Crystal & Space group & Method & Hole mass (harmonic mean over directions) [m_e] \\
\hline
hexagonal C$_{3}$Si$_{2}$Zr & No. 186 & DFT-PBE & 0.314 \\